| formula | case | functional | remark | activation barrier relative to the adsorbed state [eV] | energy of the TS referenced to the separated reactants [eV] | reverse activation energy from the adsorbed products [eV] | Ea,overall (largest rise from any state to a later one, incl. desorption) [eV] |
|---|---|---|---|---|---|---|---|
| α-cristobalite SiO2(101), θ(F) = 4.9 nm⁻² | ligand transfer F* + HBr → Br* + HF, which hands Br to a top Si atom (originally bonded to 3 O and 1 F), 1.63 nm² cell | rev-vdW-DF2//r²SCAN+rVV10 | r2SCAN+rVV10 missed its lab check on barriers | 1.71 | 1.53 | 1.13 | 1.71 |